Calculated properties

Compound	System	Functional	Remark	Result
gaseous La(SiH3)3	name: tris(silyl)lanthanum	CCSD(T)//ωB97X-D3(BJ)	not checked against measurements	vertical IE 8.16 eV; AIE (cation rearranges) 5.90 eV; electron affinity at the fixed neutral geometry 1.53 eV; AEA 1.76 eV; anion VDE 1.78 eV
2H-aluminum nitride	P atom occupying a N lattice site, charge state q = 0	GGA-PBEsol	-	smallest eigenvalue of the on-site force-constant matrix of P 20.8 eV/Å²; intermediate principal value of the onsite force-constant tensor Φii of the phosphorus atom 21.9 eV/Å²; P self-force constant along the stiffest principal axis 21.9 eV/Å²
Cr-substituted wurtzite AlN (33.3% cation-site substitution)	no applied stress, one SQS realization with cell contents Al32Cr16N48	GGA-PBEsol	not checked against measurements	a-axis length 3.146 Å; c lattice parameter 4.984 Å
fcc Rh(111) surface with one Ta adatom per surface cell	lateral cell area of 100 Å²	r²SCAN	not checked against measurements	fraction of reflected electrons with conserved in-plane wavevector 0.58; interband reflection probability of electrons 0.41